{"compound": "Lu2OsIr3", "space_group": "P63/mmc", "method": "DFT (r2SCAN)", "average volume per atom [Å³ per atom]": 17.3}